First-principles data

r²SCAN-D4/SMD//B3LYP-D4 gives the aqueous cleavage of the Ti-N bond of Ti(OOH)(OH)2-NHTi(OH)3 (a cluster model of titanium nitride in peroxide) by HF2⁻ (explicit solvation by 3 extra H2O, etchant conc. 1 M, alternate mechanism to the lowest found, via initial addition of the new ligand to the metal) (remark: this method missed its lab check; the metal has fewer neighbors than in many solids, so may react far more easily than its film; the metal may hold too few waters; ωB97M-V's barriers on metals are below measured ones; forms with a further bridge, which can be much lower, were left out) a Gibbs free energy of activation ΔG‡ at 25 °C for the greatest climb from the reactants or any previously reached minimum of 35.6 kJ/mol.
PBE0-D3(BJ)/SMD//B3LYP-D4 gives Si–N bond cleavage in the silicon nitride cluster model Si(NHSiH3)2(NH2)-NH2 by HF with HCl in aqueous solution (3 additional explicit water molecules, 1 M preassociated etchant, associative pathway) (remark: this method missed its lab check; ωB97M-V's Si-N barriers are far below those from measured etch rates) a Gibbs free energy of activation ΔG‡ at 25 °C for the greatest climb from the reactants or any previously reached minimum of 56.7 kJ/mol and a lg(k/s⁻¹) per bond from Eyring theory at 25 °C and c(preassociated etchant) = 1 mol/L of 2.9.
ωB97M-V/C-PCM//B3LYP-D4 predicts that the rupture of the silicon-silicon bond in SiH(OSiH3)2-SiH3 (a molecular model of native oxide on Si) on attack by the NH2O⁻ ion in water (3 additional explicit H₂O, etchant at 1 mol L⁻¹, associative reaction path) (remark: this method missed its lab check) has a Gibbs free energy of activation ΔG‡ at 25 °C for the greatest climb from the reactants or any previously reached minimum of 29.7 kJ/mol and a decadic logarithm of the Eyring–Polanyi rate per bond in s⁻¹ at 25 °C with etchant at 1 mol dm⁻³ of 7.6.
LC-ωPBE-D3(BJ)/SMD//B3LYP-D4 predicts that the reaction of H3PO4 with GeF3–OSiH3 (model compound for oxidized SiGe) that cleaves the Ge–O linkage in aqueous solution (3 additional explicit water molecules, 1 M etchant, associative pathway, not the lowest path found) (remark: this method missed its lab check; rough, as a constrained structure stands in for a saddle) has a Gibbs free energy of activation ΔG‡ at 25 °C for the greatest climb from the reactants or any previously reached minimum of 51.9 kJ/mol.
LC-ωPBE-D3(BJ)/SMD//B3LYP-D4 predicts that Ge–Ge scission by HF in aqueous media (germanium modeled as the Ge(GeH3)(OH)2–GeH3 cluster) (4 additional explicit H₂O, etchant at 1 mol L⁻¹, associative reaction path) (remark: this method missed its lab check; ωB97M-V's barriers for Ge and SiGe are far above those from measured etch rates) has a Gibbs free energy of activation ΔG‡ at 25 °C for the greatest climb from the reactants or any previously reached minimum of 150.2 kJ/mol and a decadic logarithm of the Eyring–Polanyi rate per bond in s⁻¹ at 25 °C with etchant at 1 mol dm⁻³ of -13.5.
ωB97M-V/C-PCM//B3LYP-D4 gives the aqueous cleavage of the Si-H bond of SiH(SiH3)2-H (a cluster model of silicon) by HF (1 further explicit water, etchant at 1 mol/L, direct path with no adduct) (remark: this method missed its lab check) a Gibbs free energy of activation ΔG‡ at 25 °C for the greatest climb from the reactants or any previously reached minimum of 163.9 kJ/mol and a decadic logarithm of the Eyring–Polanyi rate per bond in s⁻¹ at 25 °C with etchant at 1 mol dm⁻³ of -15.9.
LC-ωPBE-D3(BJ)/SMD//B3LYP-D4 gives Si–Si scission by aqueous HF/H3O⁺ in SiH2F-SiH3 (Si cluster model) (with 3 additional explicit waters, etchant as a preformed complex at 1 M, direct adduct-free alternative to the lowest pathway located) (remark: this method missed its lab check) a Gibbs free energy of activation ΔG‡ at 25 °C for the greatest climb from the reactants or any previously reached minimum of 135.3 kJ/mol.
r²SCAN-D4/SMD//B3LYP-D4 predicts that the aqueous cleavage of the Si-N bond of SiF3-NHSi(CH3)3 (a cluster model of SiCN) by F⁻ (3 further explicit waters, etchant at 1 mol/L, an alternative to the lowest path found, associative path) (remark: this method missed its lab check; ωB97M-V's Si-N barriers are far below those from measured etch rates) has a Gibbs free energy of activation ΔG‡ at 25 °C for the greatest climb from the reactants or any previously reached minimum of 55.3 kJ/mol.
PBE0-D3(BJ)/SMD//B3LYP-D4 predicts that wet-etch acid hydrolysis of the Si-C bond of SiF3-C6H5 by H3O⁺ in water (cluster model of a low-κ film as made or after plasma) (3 additional explicit H₂O, etchant at 1 mol L⁻¹, associative reaction path) (remark: this method missed its lab check; probably too high, as the hydronium must stay beside the bond) has a Gibbs free energy of activation ΔG‡ at 25 °C for the greatest climb from the reactants or any previously reached minimum of 141.1 kJ/mol and a decadic logarithm of the Eyring–Polanyi rate per bond in s⁻¹ at 25 °C with etchant at 1 mol dm⁻³ of -11.9.
ωB97M-V/C-PCM//B3LYP-D4 gives aqueous-phase W–O bond scission by HF + H3O⁺ in the WO3 model cluster WO2(OH)-OWO2OH (extra explicit H2O: 3, etchant: 1 mol/L, preassociated, pathway: metal binds incoming ligand first) (remark: this method missed its lab check; rough, as its top isn't a saddle; the metal has fewer neighbors than in many solids, so may react far more easily than its film; the metal may hold too few waters; ωB97M-V's barriers on metals are below measured ones; forms with a further bridge, which can be much lower, were left out) a Gibbs free energy of activation ΔG‡ at 25 °C for the greatest climb from the reactants or any previously reached minimum of 72.3 kJ/mol and a lg(k/s⁻¹) per bond from Eyring theory at 25 °C and c(preassociated etchant) = 1 mol/L of 0.1.
ωB97M-V/C-PCM//B3LYP-D4 predicts that the aqueous oxidation of the Ge-H bond of GeH2(SiH3)-H (a cluster model of SiGe) by ClO⁻ (3 further explicit waters, etchant at 1 mol/L, one-step oxidation) (remark: this method missed its lab check; B3LYP-D4 and ωB97M-V disagree, so the saddle may be misplaced; only the oxidant's O transfer was searched, and its Cl transfer may be much faster; ωB97M-V's barriers for Ge and SiGe are far above those from measured etch rates) has a Gibbs free energy of activation ΔG‡ at 25 °C for the greatest climb from the reactants or any previously reached minimum of 134.1 kJ/mol and a decadic logarithm of the Eyring–Polanyi rate per bond in s⁻¹ at 25 °C with etchant at 1 mol dm⁻³ of -10.7.
ωB97M-V/SMD//B3LYP-D4 gives the oxidation of the Ge–Sn bond in the GeSn cluster model GeF3-SnH3 by HO2⁻ in water (explicit solvation by 3 extra waters, 1 molar etchant, oxidation in more than one elementary step) (remark: this method missed its lab check; another path, with a much lower barrier, may be taken instead; a lower path may exist; probably too high, as this functional overestimates saddles with a long O-O bond) a Gibbs free energy barrier at 25 °C (largest rise from the reactants or any preceding minimum, including off-path minima) of 81.8 kJ/mol and a decadic logarithm of the Eyring–Polanyi rate per bond in s⁻¹ at 25 °C with etchant at 1 mol dm⁻³ of -1.5.
ωB97M-V/SMD//B3LYP-D4 gives the reaction of H3PO4 with Ge(OH)3–OSiH3 (model compound for oxidized SiGe) that cleaves the Ge–O linkage in aqueous solution (2 additional explicit water molecules, 1 M etchant, associative pathway, not the lowest path found) (remark: this method missed its lab check) a Gibbs free energy of activation ΔG‡ at 25 °C for the greatest climb from the reactants or any previously reached minimum of 49.1 kJ/mol.
ωB97M-V/SMD//B3LYP-D4 predicts that Si-N bond breaking by 2 HF (aqueous, Si3N4 cluster model Si(NH2)(OH)2-N(SiH3)2) (3 additional explicit water molecules, 1 M preassociated etchant, alternative associative pathway, not the lowest path found) (remark: this method missed its lab check; ωB97M-V's Si-N barriers are far below those from measured etch rates) has a Gibbs free energy of activation ΔG‡ at 25 °C for the greatest climb from the reactants or any previously reached minimum of 36.4 kJ/mol.
LC-ωPBE-D3(BJ)/SMD//B3LYP-D4 predicts that the aqueous cleavage of the Si-O bond of Si(OH)3-OB(OH)2 (a cluster model of borosilicate glass) by F⁻ with NH4⁺ (3 additional explicit water molecules, 1 M preassociated etchant, associative pathway) (remark: this method missed its lab check) has a Gibbs free energy of activation ΔG‡ at 25 °C for the greatest climb from the reactants or any previously reached minimum of 57.6 kJ/mol and a lg(k/s⁻¹) per bond from Eyring theory at 25 °C and c(preassociated etchant) = 1 mol/L of 2.7.
ωB97M-V/SMD//B3LYP-D4 gives the Si–O bond-breaking reaction of SiF3-OSiH3 (SiO2 cluster model) in water with NH2OH as the O-nucleophile (3 additional explicit water molecules, 1 M etchant, associative pathway, not the lowest path found) (remark: this method missed its lab check) a Gibbs free energy of activation ΔG‡ at 25 °C for the greatest climb from the reactants or any previously reached minimum of 49.0 kJ/mol.
ωB97M-V/SMD//B3LYP-D4 gives HF2⁻ attack on a SiF3-OSiH3 cluster representing SiO2 with Si–O bond rupture in aqueous medium (3 additional explicit water molecules, 1 M etchant, associative pathway, not the lowest path found) (remark: this method missed its lab check) a Gibbs free energy of activation ΔG‡ at 25 °C for the greatest climb from the reactants or any previously reached minimum of 25.9 kJ/mol.
ωB97M-V/SMD//B3LYP-D4 gives the aqueous-phase oxidation of Cd(OH)(H2O)2-SH (a model cluster for CdS) with H2O2 at the Cd-S bond (pathway other than the lowest located, oxidation via two or more elementary steps, 3 additional waters treated explicitly, 1 molar etchant) (remark: this method missed its lab check; a structure keeps a stray imaginary mode; probably too high, as this functional overestimates saddles with a long O-O bond; the metal has fewer neighbors than in many solids, so may react far more easily than its film; the metal may hold too few waters; ωB97M-V's barriers on metals are below measured ones) a Gibbs free energy of activation ΔG‡ at 25 °C for the greatest climb from the reactants or any previously reached minimum of 135.3 kJ/mol.
r²SCAN-D4/SMD//B3LYP-D4 gives the aqueous-phase oxidation of SiH2(GeH3)-GeH3 (a model cluster for SiGe) with H2O2 at the Si-Ge bond (single-step oxidation mechanism, +1 explicit H2O, 1 M etchant) (remark: this method missed its lab check; ωB97M-V's barriers for Ge and SiGe are far above those from measured etch rates) a Gibbs free energy of activation ΔG‡ at 25 °C for the greatest climb from the reactants or any previously reached minimum of 133.6 kJ/mol and a decadic logarithm of the Eyring–Polanyi rate per bond in s⁻¹ at 25 °C with etchant at 1 mol dm⁻³ of -10.6.
ωB97M-V/C-PCM//B3LYP-D4 gives In–Sb bond cleavage in InCl2(H2O)-SbH2 (a cluster model of InSb) by HBr in aqueous solution (3 additional H2O treated explicitly, pre-associated etchant at 1 mol dm⁻³, initial addition of the new group to the metal as an alternative to the lowest route found) (remark: this method missed its lab check; the metal has fewer neighbors than in many solids, so may react far more easily than its film; the metal may hold too few waters; ωB97M-V's barriers on metals are below measured ones) a Gibbs free energy of activation ΔG‡ at 25 °C for the greatest climb from the reactants or any previously reached minimum of 81.0 kJ/mol.
LC-ωPBE-D3(BJ)/SMD//B3LYP-D4 predicts that the Ge-Ge bond of the germanium cluster model GeH(OH)2-GeH3 undergoing oxidation by H2O2 plus NH3 in aqueous solution (3 extra waters included explicitly, relative to the preassociated etchant at 1 M, multistep oxidation path) (remark: this method missed its lab check; ωB97M-V's barriers for Ge and SiGe are far above those from measured etch rates) has a Gibbs free energy of activation ΔG‡ at 25 °C for the greatest climb from the reactants or any previously reached minimum of 136.1 kJ/mol and a lg(k/s⁻¹) per bond from Eyring theory at 25 °C and c(preassociated etchant) = 1 mol/L of -11.1.
ωB97M-V/SMD//B3LYP-D4 predicts that the aqueous cleavage of the Si-O bond of Si(CH2Cl)(CH3)2-OSiH3 (a cluster model of a silylated oxide or low-k film) by F⁻ (3 further explicit waters, etchant at 1 mol/L, associative path) (remark: this method missed its lab check) has a Gibbs free energy of activation ΔG‡ at 25 °C for the greatest climb from the reactants or any previously reached minimum of 80.5 kJ/mol, a decadic logarithm of the Eyring–Polanyi rate per bond in s⁻¹ at 25 °C with etchant at 1 mol dm⁻³ of -1.3 and a log k2 (Eyring, per bond, k2 in M⁻¹ s⁻¹, 25 °C, infinite dilution) of -1.3.
r²SCAN-D4/SMD//B3LYP-D4 predicts that the oxidation of the Ge–Si bond in the SiGe cluster model GeH(SiH3)2-SiH3 by ClO⁻ in water (explicit solvation by 3 extra waters, 1 molar etchant, oxidation in more than one elementary step) (remark: this method missed its lab check; only the oxidant's O transfer was searched, and its Cl transfer may be much faster; ωB97M-V's barriers for Ge and SiGe are far above those from measured etch rates) has a Gibbs free energy of activation ΔG‡ at 25 °C for the greatest climb from the reactants or any previously reached minimum of 39.8 kJ/mol and a decadic logarithm of the Eyring–Polanyi rate per bond in s⁻¹ at 25 °C with etchant at 1 mol dm⁻³ of 5.8.
ωB97M-V/SMD//B3LYP-D4 gives the aqueous cleavage of the Si-O bond of Si(NH2)2(OH)-OSiH3 (a cluster model of silicon oxynitride) by water (helped by NH3) (3 further explicit waters, etchant at 1 mol/L, a second alternative to the lowest path found, associative path) (remark: this method missed its lab check) a Gibbs free energy of activation ΔG‡ at 25 °C for the greatest climb from the reactants or any previously reached minimum of 80.4 kJ/mol.
LC-ωPBE-D3(BJ)/SMD//B3LYP-D4 predicts that aqueous-phase scission of the titanium–oxygen bond in Ti(OH)3-OTi(OH)3 (a molecular model for TiO2) by the F⁻ ion (1 further explicit water, 1 mol/L etchant, metal-first pathway (the new group binds the metal first)) (remark: this method missed its lab check; the metal has fewer neighbors than in many solids, so may react far more easily than its film; the metal may hold too few waters; with so few waters the barrier may be far off; ωB97M-V's barriers on metals are below measured ones; forms with a further bridge, which can be much lower, were left out) has a Gibbs free energy of activation ΔG‡ at 25 °C for the greatest climb from the reactants or any previously reached minimum of 43.4 kJ/mol and a decadic logarithm of the Eyring–Polanyi rate per bond in s⁻¹ at 25 °C with etchant at 1 mol dm⁻³ of 5.2.
r²SCAN-D4/SMD//B3LYP-D4 predicts that aqueous Hf–N bond cleavage by HF and H3O⁺ in the Hf(OH)3-NH2 cluster model of an oxidized hafnium nitride surface (extra explicit H2O: 3, etchant: 1 mol/L, preassociated, pathway: metal binds incoming ligand first) (remark: this method missed its lab check; the metal has fewer neighbors than in many solids, so may react far more easily than its film; the metal may hold too few waters; ωB97M-V's barriers on metals are below measured ones) has a Gibbs free energy of activation ΔG‡ at 25 °C for the greatest climb from the reactants or any previously reached minimum of 40.3 kJ/mol and a lg(k/s⁻¹) per bond from Eyring theory at 25 °C and c(preassociated etchant) = 1 mol/L of 5.7.
LC-ωPBE-D3(BJ)/SMD//B3LYP-D4 predicts that HF/H3PO4 attack on the Si–N bond of Si(OSiH3)(NH2)2–NHSiH3 (SiON cluster model) in water (3 additional explicit water molecules, 1 M preassociated etchant, associative pathway) (remark: this method missed its lab check; probably overstates the barrier, as another protonated group would leave first; another of the molecules may react from a side branch more easily; ωB97M-V's Si-N barriers are far below those from measured etch rates) has a Gibbs free energy barrier at 25 °C (largest rise from the reactants or any preceding minimum, including off-path minima) of 88.0 kJ/mol and a lg(k/s⁻¹) per bond from Eyring theory at 25 °C and c(preassociated etchant) = 1 mol/L of -2.6.
PBE0-D3(BJ)/SMD//B3LYP-D4 gives Si-O cleavage by aqueous acetic acid in a SiF3-OSi(OH)3 cluster representing SiO2 (3 additional explicit water molecules, 1 M etchant, associative pathway, not the lowest path found) (remark: this method missed its lab check) a Gibbs free energy of activation ΔG‡ at 25 °C for the greatest climb from the reactants or any previously reached minimum of 58.5 kJ/mol.
ωB97M-V/C-PCM//B3LYP-D4 gives the aqueous oxidation of the Si-B bond of Si(OH)3-BH3⁻ (a cluster model of boron-doped silicon) by HO2⁻ (3 further explicit waters, etchant at 1 mol/L, one-step oxidation) (remark: this method missed its lab check; continuum solvation is poor at so high a charge) a Gibbs free energy of activation ΔG‡ at 25 °C for the greatest climb from the reactants or any previously reached minimum of 87.9 kJ/mol and a decadic logarithm of the Eyring–Polanyi rate per bond in s⁻¹ at 25 °C with etchant at 1 mol dm⁻³ of -2.6.
PBE0-D3(BJ)/SMD//B3LYP-D4 gives aqueous Si–N bond cleavage in Si(OH)3-NHSiF3 (Si3N4 cluster model) by H2O with the assistance of H3PO4 (3 additional explicit water molecules, 1 M etchant, associative pathway, not the lowest path found) (remark: this method missed its lab check; ωB97M-V's Si-N barriers are far below those from measured etch rates) a Gibbs free energy of activation ΔG‡ at 25 °C for the greatest climb from the reactants or any previously reached minimum of 73.4 kJ/mol.
ωB97M-V/C-PCM//B3LYP-D4 gives the aqueous cleavage of the Si-Sb bond of SiH2(OH)-SbH2 (a cluster model of antimony-doped silicon) by HF2⁻ with NH4⁺ (3 additional explicit water molecules, 1 M preassociated etchant, associative pathway) (remark: this method missed its lab check) a Gibbs free energy of activation ΔG‡ at 25 °C for the greatest climb from the reactants or any previously reached minimum of 49.8 kJ/mol and a lg(k/s⁻¹) per bond from Eyring theory at 25 °C and c(preassociated etchant) = 1 mol/L of 4.1.
PBE0-D3(BJ)/SMD//B3LYP-D4 predicts that hydrolysis of the Si–N bond in the silicon nitride cluster model SiF3-N(SiH3)2 by water in aqueous solution (6 additional explicit water molecules, pure water, associative mechanism) (remark: this method missed its lab check; the vibrations don't confirm a saddle; ωB97M-V's Si-N barriers are far below those from measured etch rates) has a Gibbs free energy of activation ΔG‡ at 25 °C for the greatest climb from the reactants or any previously reached minimum of 38.6 kJ/mol and a common logarithm of the transition-state theory (TST) rate per bond per second in pure water at 25 °C of 6.0.